DFT results

Within r2SCAN meta-GGA, an O atom (bonded to 1 In, 1 Ga and 1 Zn; to 1 In, 1 Ga and 2 Zn without the defect; 2.39 Å from the defect) at an O vacancy (charge +2; the missing O was bonded to 3 In and 1 Ga; nearest metals In at 2.2 Å, Ga at 2.2 Å, In at 2.4 Å, In at 2.9 Å and Zn at 3.5 Å) in amorphous InGaZnO4 (remark: such values missed their lab check; a learned potential made the glass) is found to have an oxygen-17 quadrupolar coupling C_Q of 5.22 MHz and an electric field gradient asymmetry parameter of 0.58.